Calculated properties

ωB97X-D3(BJ) gives the gas-phase abstraction Sc(acac)3 + OH → Sc(CH3C(O)CHC(CH2)O)(acac)2 + H2O (acac: acetylacetonate) a Hirshfeld atomic charge of scandium in product 1 of 0.53 e, an O–H internuclear separation for the new bond in the second-listed product of 0.96 Å, a second-product Mayer bond order for the newly created O–H bond of 1.00 and a charge on the oxygen centre in the second product by Hirshfeld partitioning of -0.33 e.
DFT-r2SCAN gives an O atom (bonded to 4 In; 1.86 Å from the defect) at an O vacancy (charge +2; the missing O was bonded to 3 In and 1 Ga; nearest metals In at 2.0 Å, In at 2.0 Å, Ga at 2.2 Å, In at 2.6 Å and Ga at 3.7 Å) in amorphous InGaO_x (In/Ga = 3/1) (remark: such values missed their lab check; a learned potential made the glass) a ¹⁷O NMR quadrupolar coupling parameter C_Q of 2.23 MHz and a η_Q of 0.53.
r²SCAN+rVV10 gives the reaction La-O + H2 → La-H + H-O of one molecule with one La-O bond in amorphous phase of LaAlO3 (lowest obtained in a survey of bonds of the same type) (remark: this method missed its lab check on reaction energies; a learned potential made the glass; the search is unsure in glasses with a metal; the attacked bond doesn't fully break) a reaction energy ΔE referenced to the isolated molecule and the bare glass, negative if favorable of -0.21 eV.
ωB97M-V/C-PCM//B3LYP-D4 gives the Si–N bond-breaking reaction of the SiCN model cluster Si(CH3)2(NH2)-NHSiH3 with HF and H3PO4 in water (3 extra explicit H2O, [preassociated etchant] = 1 M, associative mechanism) (remark: this method missed its lab check; in ωB97M-V/SMD it lies below a neighboring minimum, so is no barrier from that side) a ΔG of TS2 vs. separated reactants (H transfer, 25 °C) of -13.5 kJ/mol.
DFT-r2SCAN gives a N interstitial in TiB2 in P6/mmm (lowest-energy site, N coordinated by 2 B, host B pushed off lattice sites) a Bader charge on N of -2.25 e and a N Bader volume of 9.3 Å³.
r²SCAN molecular dynamics gives the recoil ejection of Hf from the surface of hydroxylated monoclinic HfO2(-111), with 2.3 terminal OH, 2.3 bridging OH and 2.3 H2O per nm² (kick along the outward normal to the Hf atom, which has 6 Hf-O bonds to the surface and lies 2.31 Å below the highest atom, 1.31 nm² cell at 0 K, one trajectory after a recoil of 20.85 eV, the departing fragment being the kicked atoms with any ligands that hung on them, less any that have broken away) (remark: may be off, as the trajectory didn't conserve energy well) a M_frag (atomic spheres) at 11.8 fs of 0.00 μB, a M_frag (atomic spheres) at 23.8 fs of 0.00 μB, a M_frag (atomic spheres) at 35.8 fs of 0.00 μB, a M_frag (atomic spheres) at 52.3 fs of 0.00 μB, a M_frag (atomic spheres) at 70.3 fs of 0.00 μB and a M_frag (atomic spheres) at 94.3 fs of 0.00 μB.
HSE06 ΔSCF gives an O atom (bonded to 2 Si at 1.63 to 1.64 Å with an angle of 135°; 2.8 Å from the defect's centre; 4.4 Å into the amorphous Si4O5N2 from the other interface) at an O vacancy (charge 0; 4.2 Å into the amorphous Si4O5N2 from the interface) in a stack of (001)Si/Si4O5N2 structure (remark: atoms' shifts narrowly missed their lab check; one small model of the interface) an O 1s core-level shift with respect to the mean binding energy in the interior of a-Si4O5N2 without the defect of -0.34 eV.
DD-PBE0 on HSE06 geometries gives a defect pair of a Cu interstitial and Mg on the Al site in alpha-Al2O3 in R-3c (charge +1, spin 1/2, about C1 symmetry, nucleus: Al with 6 O at 1.82 to 1.98 Å and 1 Cu at 2.26 Å, 2.26 Å from the atom with the most spin) a ²⁷Al quadrupolar coupling constant of -1.75 MHz and a site spin magnetisation (Voronoi-cell integration) of -0.003 electrons.
rev-vdW-DF2 gives the reaction Mo((CH3)3CN)2(N(CH3)2)2* → Mo((CH3)3CN)2(CH3NCH2)(N(CH3)2)* + H* on Si-terminated tetragonal MoSi2(112) precovered with 4.8 H per nm² (surface cell area 1.65 nm²) (remark: this method missed its lab check on clean surfaces' barriers; the barrier may be far too high, as the path may not begin at the reactant's lowest pose; the surface itself rearranges; the layer rearranges into a higher form than its reference, and a lower one may exist) an activation energy from the adsorbed reactant of 1.07 eV, a TS energy vs. gas-phase reactant of -1.78 eV and a coverage-induced shift of the transition-state energy from its clean-surface value, both relative to the gas phase of -0.06 eV.
DFT-r2SCAN predicts that Re_{i} diffusion in Ta2AlC in P63/mmc (remark: not checked against measurements) has an activation energy for migration within the (001) plane of 1.24 eV, an upper-bound activation energy for migration in three dimensions of 8.98 eV and a transition-state solution energy of Re, highest saddle, vs. elemental bulk Re of 3.43 eV.
B3LYP-D4/C-PCM gives the transition state in the aqueous oxidation of the Ge-Ge bond of Ge(GeH3)3-GeH3 (a cluster model of germanium) by H2SO5 (3 further explicit waters, etchant at 1 mol/L, its parts already together, one-step oxidation; at this point: 2 Ge-O bonds form, Ge-Ge breaks, O-O breaks and 2 H transfers) a length of the Ge–Ge bond to the leaving group of 2.537 Å, a modulus of the imaginary frequency ω_i of 539 cm-1, a length of the forming Ge–O bond of 2.709 Å and an angle between the forming bond and the leaving-group bond of 55 deg.
rev-vdW-DF2 gives the reaction Rh(MeCp)(chd)* + O* → Rh(cyclo[CH2CHCHCHCHCH])(MeCp)* + OH* on Rh(111) precovered with 7.6 O per nm² (1.57 nm² cell, chd: 1,3-cyclohexadiene) (remark: the layer has a lower arrangement that the search missed; the layer rearranges into a higher form than its reference, and a lower one may exist; the search may have missed a lower arrangement of the layer) a C-H bond length in the transition state (breaking bond) of 1.34 Å, a transition-state H–O distance for the bond being formed of 1.23 Å, a ν_imag of the transition state (magnitude, slab frozen) of 1229 cm-1, a q_Bader(ads) at the TS of 0.06 e and an E_ZPE(TS) − E_ZPE(IS) of -0.14 eV.